DFT results

When Pb2WTeO8 (I-4) (on the lattice of Ba2WTeO8) is calculated with r²SCAN, the mean NN distance is 1.976 angstrom and the average nearest-neighbor distance at the 8-coordinate Pb site is 2.750 angstrom. We ran GGA-PBEsol on orthorhombic ordered TiSi0.5Ge1.5 (C222, No. 21) and found that its lattice parameter a is 4.933 angstrom, its length of lattice vector b is 8.449 angstrom, its cell length c is 8.675 angstrom, its volumetric mass density is 6.278 g cm⁻³, its mean NN distance is 2.575 angstrom and its shortest Ge nearest-neighbour distance is 2.559 angstrom.